{"compound": "H₂O on CsCl-structured RuSi(110), mixed Ru/Si termination", "method": "rev-vdW-DF2", "shortest O–Ru bond length between adsorbate and surface [Å]": 2.35, "d(O–H) in the adsorbate [Å]": 0.98}
{"compound": "rutile (TiO₂)", "system": "Cu_{Ti}, charge -1, spin 1, about D2h symmetry, nucleus: Ti with 6 O at 1.92 to 2.00 Å, 3.54 Å from the atom with the most spin, mean of 4 alike", "method": "DFT-HSE06", "site spin magnetisation (Voronoi-cell integration) [electrons]": 0.006, "Np↑ − Np↓ in the atom's PAW sphere [electrons]": 0.001, "d-projected spin magnetization within the atom's PAW sphere [electrons]": 0.005}
{"compound": "reaction Rh(acac)3* → Rh(CH3C(O)CHC(CH2)O)(acac)2* + H* on Rh(111) precovered with 5.7 CO per nm²", "system": "1.57 nm² cell, acac: acetylacetonate", "method": "rev-vdW-DF2", "remark": "this method missed its lab check on clean surfaces' barriers", "energy barrier for the surface reaction from the adsorbed initial state [eV]": 0.40, "ETS(covered) − ETS(clean), both relative to the gas phase [eV]": -0.01}
{"compound": "an isolated pair of neutral Kr and Ag atoms", "system": "lowest electronic state found, spin-unrestricted", "method": "scalar-relativistic r²SCAN", "difference between the numbers of majority- and minority-spin electrons at 0.8 Å": 1, "difference between the numbers of majority- and minority-spin electrons at 0.9 Å": 1, "difference between the numbers of majority- and minority-spin electrons at 1 Å": 1, "difference between the numbers of majority- and minority-spin electrons at 1.1 Å": 1, "difference between the numbers of majority- and minority-spin electrons at 1.2 Å": 1, "difference between the numbers of majority- and minority-spin electrons at 1.3 Å": 1}
{"compound": "a-InGaZnO (In:Ga:Zn = 4:2:3)", "system": "Zn atom (bonded to 3 O and 1 H; to 4 O without the defect; 1.75 Å from the defect) at interstitial H (charge -1; as H on metal; nearest metals Zn at 1.7 Å, Zn at 1.8 Å, In at 2.4 Å, In at 3.2 Å and Ga at 3.2 Å)", "method": "HSE06 on r²SCAN geometries", "remark": "such values missed their lab check; a learned potential made the glass; usually not the lowest form at this charge; includes a lasting rearrangement of the glass", "electric quadrupole interaction constant C_Q(⁶⁷Zn) [MHz]": 17.7}
{"compound": "a-In-Ga-O (cation ratio In:Ga = 1:5)", "system": "H atom (neighbours Ga at 1.58 Å (which has 4 O), Ga at 1.99 Å (4 O); nearest O at 2.18 and 2.37 Å; H at 2.09 Å) at an O vacancy holding two H (charge 0; as two H on metals; the missing O was bonded to 3 Ga; nearest metals Ga at 2.0 Å, Ga at 2.0 Å, Ga at 2.5 Å, Ga at 3.2 Å and Ga at 3.6 Å)", "method": "DFT-r2SCAN", "remark": "such values missed their lab check, which had only other elements; a learned potential made the glass", "electric quadrupole coupling constant C_Q of the ²H nucleus [MHz]": 0.092, "EFG tensor asymmetry": 0.01}
{"compound": "clean (110) surface of NiAl", "system": "I atom (bonded to Si; one of 3 alike) of intact adsorbed SiI4, adsorbed at an areal density of 1.08/nm²", "method": "RPBE ΔSCF on r²SCAN+rVV10 geometries", "remark": "not checked against measurements; at best metastable, as a reacted form is lower", "I 3d5/2 BE shift (after adding the work function of the surface without adsorbates, reference: I attached to Si in SiI₄ vapor) [eV]": -1.84}
{"compound": "mono-H-terminated Si(111), one H per top-layer Si", "system": "etch step (*Si)3SiCl + Cl2(g) → (*Si)2SiCl2 + *SiCl (Cl2 breaking the Si-Si back bond), surface area of 1.15 nm² per cell", "method": "transition-state theory on RPBE//r²SCAN+rVV10", "remark": "r2SCAN+rVV10 missed its lab check on barriers; a lower path may exist", "common logarithm of the reaction frequency per free site in s⁻¹ at 25 °C, gas supplied at 1 Torr": -19.5, "common logarithm of the reaction frequency per free site in s⁻¹ at 250 °C, gas supplied at 1 Torr": -10.1, "common logarithm of the reaction frequency per free site in s⁻¹ at 600 °C, gas supplied at 1 Torr": -4.9}
{"compound": "gas-phase reaction BH2(NiPr2) → BH2(NHiPr) + propene", "method": "transition-state theory on CCSD(T)//PBE0-D3(BJ)", "remark": "not checked against measurements", "base-10 logarithm of the high-pressure limiting rate constant (in s⁻¹) at 200 °C": -24.7, "base-10 logarithm of the high-pressure limiting rate constant (in s⁻¹) at 300 °C": -17.9, "base-10 logarithm of the high-pressure limiting rate constant (in s⁻¹) at 400 °C": -13.1}
{"compound": "a-InGaZnO₄", "system": "H atom (neighbours Zn at 1.65 Å (which has 4 O), Zn at 1.67 Å (3 O); nearest O at 2.68 and 2.70 Å) at an O vacancy holding one H (charge +1; as H on metal; the missing O was bonded to 2 Ga and 1 Zn; nearest metals Zn at 2.2 Å, Ga at 2.2 Å, Ga at 2.4 Å, Zn at 2.8 Å and Ga at 3.2 Å)", "method": "HSE06 on r²SCAN geometries", "remark": "such values missed their lab check, which had only other elements; a learned potential made the glass", "electric quadrupole coupling constant C_Q of the ²H nucleus [MHz]": 0.075, "EFG tensor asymmetry": 0.27}
{"compound": "a-Si₃N₄ with 4.3 NH₂/nm² and 4.3 NH/nm²", "system": "1,2-ethanedithiol adsorbed, A = 1.16 nm², P = 10 Pa", "method": "transition-state theory on optB88-vdW//r²SCAN+rVV10", "remark": "not checked against measurements; one patch of a glass that a learned potential made; the slab has a lower form", "log10 θ_mol,eq (fractional, non-reactive) at 250 °C": -4.6}
{"compound": "Al(NEt2)3 adsorbed on α-cristobalite SiO2(101) with 4.9 single silanols per nm²", "system": "molecular adsorption, coverage 0.61 nm⁻²", "method": "r²SCAN+rVV10", "remark": "this method missed its lab check; counts from the monomer, though the vapour can be largely dimers; at best metastable, as a reacted form is lower in r2SCAN+rVV10", "Ead (negative values indicate attraction to the surface) [eV]": -1.56}
{"compound": "gaseous MoCp(OMe)2⁻", "system": "triplet, anion of: (cyclopentadienyl)dimethoxomolybdenum", "method": "r²SCAN-D4//ωB97X-D3(BJ)", "electronic energy difference (singlet minus triplet) [eV]": 0.20}
{"compound": "zinc blende BN", "system": "C_{N}, charge +1, atom: C with 4 B at 1.55 to 1.85 Å, part of the defect", "method": "DFT-r2SCAN", "C Bader charge q (ground state) [e]": -1.90}
{"compound": "gas-phase reaction AsI → As + I", "method": "PBE0-D3(BJ)", "bond strength as the dissociation enthalpy at T = 298 K [kJ/mol]": 212.1, "entropy of reaction at 298 K and 1 bar [J/(mol K)]": 89}
{"compound": "GaF3(01-12) at its sixfold site", "system": "reaction Ga* + F* + Al(CH3)3(g) → Ga(CH3)* + AlF(CH3)2(g) at a top Ga atom (originally bonded to 6 F), 2.01 nm² cell", "method": "ωB97M-V//r²SCAN+rVV10", "remark": "not checked against measurements; a state may be metastable", "reaction energy of ligand uptake [eV]": -1.34}
{"compound": "single S atom on freestanding graphene with one C monovacancy", "method": "RPBE-D3(0) on r²SCAN+rVV10 geometries", "remark": "r2SCAN+rVV10 missed the one such barrier measured; partly strain, at r2SCAN+rVV10's lattice constant", "TS energy for crossing the sheet (free-atom reference) [eV]": -3.91}
{"compound": "tetragonal WSi₂", "space_group": "I4/mmm, #139", "system": "Sn diffusing by the vacancy mechanism, on the Si sublattice, in a pair with one Si vacancy", "method": "DFT-r2SCAN", "QTAIM charge of Sn in the ground-state configuration [e]": 0.16, "local magnetic moment on Sn in the most stable configuration [μ_B]": 0.0, "relaxation volume Ω_rel of the lowest-energy state [Å^3]": 6.7, "shortest Sn–W interatomic distance in the most stable configuration [Å]": 2.67, "shortest Sn–Si interatomic distance in the most stable configuration [Å]": 2.76}
{"compound": "Mo(110)-(2×1)-O (θ = 1/2, 3-fold hollow sites)", "system": "surface Mo atom (bonded to 2 H, O and 10 Mo; 1.1 Å below the adsorbate-free surface's top heavy atom) beside the adsorbed product of the step H2 → H* + H* (H2 dissociates at a bond to H), adsorbed at an areal density of 0.89/nm²", "method": "PBEsol ΔSCF on r²SCAN+rVV10 geometries", "remark": "the product may have lower forms", "binding energy of the Mo 3d5/2 photoemission line (zero at the Fermi level, calibrated using one measured line) [eV]": 228.09, "Mo 3d5/2 BE shift from the substrate signal [eV]": 0.20}
{"compound": "gaseous Lu(NEtMe)3", "method": "PBE0-D3(BJ)", "dipole moment [D]": 3.25, "HOMO level [eV]": -5.29, "calculated ΔE_HOMO-LUMO [eV]": 4.16, "zero-point vibrational correction [kJ/mol]": 857.0, "S⦵(298 K) [J/(mol K)]": 604, "ω of the strongest IR band (harmonic) [cm^-1]": 2938}
{"compound": "monoclinic HfO2(001) between Ti3AlC(001) electrodes", "system": "Al atom (bonded to 1 O at 1.87 Å and 8 Ti at 2.76 to 3.04 Å; in the electrode's outer plane) in a stack", "method": "DFT-r2SCAN", "remark": "one small model of the interface; the stack's own moments are left out", "q_Bader(Al) in the ground state [e]": -0.36}
{"compound": "unsupported 6-cation-layer (100) slab cleaved from ferroelectric o-Hf₀.₅Zr₀.₅O₂ (Pca21)", "system": "polar axis along c, alternating Hf and Zr planes, 1 HCl adsorbed per 26 Å² surface cell on each side", "method": "r²SCAN+rVV10", "remark": "not checked against measurements", "(d_1,2 − d_bulk)/d_bulk for cation planes numbered from the +P face [%]": 0.6, "(d_2,3 − d_bulk)/d_bulk for cation planes numbered from the +P face [%]": 0.4, "(d_3,4 − d_bulk)/d_bulk for cation planes numbered from the +P face [%]": 0.3, "(d_4,5 − d_bulk)/d_bulk for cation planes numbered from the +P face [%]": 0.5, "(d_5,6 − d_bulk)/d_bulk for cation planes numbered from the +P face [%]": 0.6}
{"compound": "a-In-Ga-O (cation ratio In:Ga = 1:2)", "system": "O atom (neighbours Ga at 1.89 Å (which has 4 O), Ga at 2.01 Å (5 O), In at 2.16 Å (5 O), In at 2.37 Å (3 O); 4.93 Å from the defect) at an O vacancy holding one H (charge 0; as H on metal; the missing O was bonded to 2 In and 1 Ga; nearest metals Ga at 1.6 Å, In at 2.2 Å, In at 2.7 Å, Ga at 3.1 Å and Ga at 3.4 Å)", "method": "DFT-r2SCAN", "remark": "a learned potential made the glass; this form is never the stable one in HSE06", "s-channel spin population in the atom's projector augmented-wave sphere [electrons]": 0.009, "np↑ − np↓ within the atomic PAW sphere [electrons]": 0.051}
{"compound": "superlattice of alternating (001) layers of perovskite SrTiO₃ and BaZrO₃", "system": "1 cation layers alternating with 1, unstressed Pc phase", "method": "r²SCAN+rVV10", "remark": "not checked against measurements", "proportion of the valence band edge derived from oxygen states": 0.99, "normalised weight w_Ti at the conduction band edge": 0.85, "normalised weight w_O at the conduction band edge": 0.12}